crystal, symmetry, system, experimental value, functional, remark, result
BaRu2P2, I4/mmm, -, -, PET-OMAD-S (machine-learned potential), -, volume 19.3 Å³/atom
CdSiN2, I-42d, +2.4% biaxial strain in the (001) plane, -, HSE, -, volume 11.9 Å³/atom
Cu₃AsS₄, #31, "+1% biaxial strain in the (100) plane, other dimensions held", -, MACE-MPA-0 (machine-learned potential), without LO-TO splitting, highest zone-center phonon frequency 287 cm-1
WCu3, Pm-3m, on the lattice of WRu3, -, HSE03, -, net magnetic moment 0.53 μB/atom
ZrSn₃S₇Se, #156, -, -, r²SCAN+D3(BJ), -, hole mass (harmonic mean over directions) 0.570 m_e
ordered Ga₂Se₁.₅Te₁.₅, #8, -, -, HSE06+D3, -, density 5.335 g/cm³; mean distance to the nearest neighbour 2.512 Å; lattice constant a 21.35 Å; lattice constant b 3.888 Å; lattice constant c 6.747 Å; β of the conventional cell 93.10 °
In₃AlP₂As₂, #156, -, -, HSE, -, computed band gap 1.14 eV
In₂SbSe, #123, -, -, HSE, -, density of states within about 0.2 eV of the Fermi level 0.295 states/eV per atom; shear modulus (Hill average) 28.26 GPa; Young's modulus (Hill average) 72.87 GPa; elastic constant C11 95.64 GPa; elastic constant C12 53.49 GPa; elastic constant C13 32.70 GPa
AgIn₃Sb₂Te₂, #115, +1% biaxial strain in the (001) plane, -, HISS+SOC, -, "computed smallest direct gap 0.501 eV; energy relative to the unstrained cell 1.238 meV/atom; mean in-plane stress, positive in tension 0.583 GPa"
Ti₂NbAl₅, #25, -, -, WC, -, density of states within about 0.2 eV of the Fermi level 0.502 states/eV per atom
AgIn₂BiI₆, #146, -, -, PET-MAD-S 1.6 (machine-learned potential), -, lowest optical phonon at the zone centre (negative if imaginary) 29.42 cm⁻¹
MgCuAl, #107, on the lattice of MgZnAl, -, rev-vdW-DF2, -, computed band gap 0.00 eV
B₄Se₄Cl₃F, #38, -, -, rVV10, -, hole mass (harmonic mean over directions) 0.743 m_e; highest zone-centre vibration of the computed cell 1255 cm⁻¹; energy of mixing from BSeF and BSeCl in the Amm2 structure -0.725 meV/atom
MnFe2Ni, P4/mmm, at 2.5 GPa, -, GGA-PBEsol, doubtful, density of states within about 0.2 eV of the Fermi level 0.958 states/eV per atom; mean Fermi velocity 2.002 10⁵ m/s; spin polarisation near the Fermi level -61.14 %; largest spin moment on one atom 2.557 μB
CuAu₇Ag₂, #5, -, -, r²SCAN, -, density 16.25 g/cm³; mean distance to the nearest neighbour 2.831 Å; lattice constant a 5.008 Å; lattice constant b 14.43 Å; lattice constant c 5.007 Å; β of the conventional cell 110.6 °
layered perovskite Sr₂Nb₂O₇, #36, -, band gap = 4.1 eV ((110) layered perovskite), HSE, -, computed band gap 4.24 eV
InBiS₂, #166, -, -, GGA-PBEsol, -, formation energy -0.38 eV/atom
Y₂Ga₂AlN₅, #160, -, -, r²SCAN+D3(BJ), -, formation energy -1.06 eV/atom
TiMo₂TaSi₄, #25, +3% uniaxial strain along [010], -, MS1, -, computed band gap 0.00 eV
TiMo₅, #65, -, -, HSE, -, volume 15.4 Å³/atom
RbScSnBr₆, #149, -, -, GGA-PBEsol, -, bulk modulus 12 GPa
NaLi₃Sr₂O₄, #8, -, -, GGA-PBEsol, -, mean distance from Na to its 7 nearest neighbours 2.416 Å; mean distance from Li to its 7 nearest neighbours 2.249 Å
ScInSe₂, #166, -, -, r²SCAN, -, hole mass (harmonic mean over directions) 0.207 m_e; shear modulus (Hill average) 26.63 GPa; Young's modulus (Hill average) 66.83 GPa; elastic constant C11 84.60 GPa; elastic constant C12 23.13 GPa
Mn₅Os, #65, -, -, GGA-PBEsol, doubtful, longitudinal speed of sound in a polycrystal 5.588 km/s; transverse speed of sound in a polycrystal 3.397 km/s; elastic Debye temperature 497.7 K